Computed values

[transition-state theory on rev-vdW-DF2//r2SCAN+rVV10] clean (100)-oriented TiN surface, Mo(CO)6 adsorbed on a full inhibitor layer of 2,2,6,6-tetramethyl-3,5-heptanedione (enol) (bound by Hthd → C11H19O2* + ½ H2; 1.7 per nm²), less one molecule per cell,, supercell area 1.78 nm², p_gas = 10 Pa (remark: not checked against measurements; its electronic state is in doubt; with estimated vibrations): log₁₀ of the equilibrium fractional surface coverage of the undissociated molecule at 250 °C, reactions excluded = -4.4
[transition-state theory on optB88-vdW//r2SCAN+rVV10] hydroxylated monoclinic HfO2(-111), with 2.3 terminal OH and 2.3 bridging OH per nm², tetrakis(ethylmethylamido)hafnium adsorbed, 1.31 nm² cell, gas at 10 Pa (remark: not checked against measurements): log₁₀ of the equilibrium fractional surface coverage of the undissociated molecule at 250 °C, reactions excluded = -1.3
[transition-state theory on ωB97M-V//r2SCAN+rVV10] amorphous SiO2 surface bearing 4.1 OH groups per nm², triisobutylaluminium adsorbed on a full inhibitor layer of (dimethylamino)trimethylsilane (bound by SiMe3(NMe2) + H* → SiC3H9* + C2H7N; 2.8 per nm²), supercell area 1.45 nm², p_gas = 10 Pa (remark: not checked against measurements; one patch of a glass that a learned potential made; the slab has a lower form; with estimated vibrations): log₁₀ of the equilibrium fractional surface coverage of the undissociated molecule at 250 °C, reactions excluded = -8.4